Compound	Symmetry	Case	Method	Remark	Result
Ca3Mn2O6 (calcium manganese oxide)	I4/mmm	(103) face, Ca termination above 2 O, from the bulk band edges	r2SCAN+U	-	electron affinity χ 2.14 eV
beta-HgS	F-43m	single manganese impurity atom	r2SCAN+rVV10	it replaces Hg; with a chemical potential of -0.4 eV for the replaced atom	heat of solution ΔH_sol from the pure element -2.08 eV
LaSb3Te6	P21/m	Te-site F, Wyckoff 2e, x = 0.6, y = 0.25, z = 0.92	r2SCAN+rVV10 with HSE06 band edges	-	charge-state transition level (+1/0) referenced to the VBM 0.39 eV; donor ionization energy (+1/0) 0.44 eV; acceptor ionization energy (0/−1) 0.40 eV; charge-state transition level (0/−1) under the CBM 0.44 eV
PtF4 (platinum fluoride)	Fdd2	F self-interstitial	r2SCAN with HSE06 band edges	-	unpaired-spin count for q = +1 0.00; unpaired-spin count for q = 0 1; unpaired-spin count for q = -1 0.00
ordered MgSe0.8S0.2	Immm	vacant S site, in the growth limit that most favours this defect	r2SCAN with HSE06 band edges	further charges may be stable	charge-state +2 formation energy (EF at the VB maximum) -2.65 eV; charge-state +1 formation energy (EF at the VB maximum) -0.67 eV; charge-state 0 formation energy (EF at the VB maximum) 1.55 eV
2H-MoS2	P63/mmc	S-site C complexed with Mo-site W	DFT-HSE06	-	acceptor ionization energy (0/−1) 0.64 eV; charge-state transition level (0/−1) under the CBM 0.80 eV
HfTe2 (hafnium telluride)	R-3m	-	r2SCAN+rVV10	-	area-normalized exfoliation energy 17.5 meV/Å²; per-atom exfoliation energy 80 meV per atom; exfoliation energy from a more stable stacking 20.1 meV/Å²; monolayer work function 4.82 eV; vertical distance between the top and bottom atoms of a layer 3.48 angstrom
Ti2VPd	P4/mmm	(001) surface, ending in Ti over V	DFT-r2SCAN	-	work function Φ 3.37 eV
LaPdSb2 (lanthanum palladium antimonide)	P4/nmm	(101) face, Sb termination above PdSb	r2SCAN+rVV10	-	surface energy σ 0.93 J/m2
K2SbF5	Cmcm	(130) face, 2 F termination above KSb	DFT-r2SCAN	-	calculated Eg,surf 5.29 eV
RbBe2P3O10	C2/c	Be-site Ga	r2SCAN with HSE06 band edges	-	charge-state transition level (+1/−1) referenced to the VBM 5.08 eV; charge-state transition level (+1/−1) under the CBM 2.52 eV
ScAuAl4Ge2 (scandium gold aluminum germanide)	R-3m	(10-11) face, half a plane of Sc termination above Al	DFT-r2SCAN	-	surface energy σ 1.13 J/m2
Bi2Ti4O11 (bismuth titanium oxide)	C2/c	Ti antisite on the Bi site	r2SCAN with HSE06 band edges	further charges may be stable	ZPL for capture of a valence-band hole (initial charge state 0) 2.94 eV; lattice reorganization energy λ (h⁺ capture, initial q = 0) 0.88 eV; mean phonon energy of the q → q + 1 hole-capture transition with q = 0 69 meV; HR factor S, lower limit (h⁺ capture, charge state 0) 12.7; classical barrier ΔEb for non-radiative hole capture in the 0 charge state 1.20 eV; luminescence band maximum for radiative capture of a hole by the defect with charge 0 2.06 eV
wurtz-stannite AgCd2GaSe4	Pmn21	(010) surface, ending in Cd2Se2 over GaSe	r2SCAN+rVV10	-	surface energy σ 0.41 J/m2
KGeON	Pca21	(010) face, K termination above O	DFT-r2SCAN	-	surface energy σ 0.26 J/m2
orthorhombic perovskite LaInO3	-	-	DFT-r2SCAN	-	dNN(In–O) 2.16 angstrom; dNN(La–O) 2.38 angstrom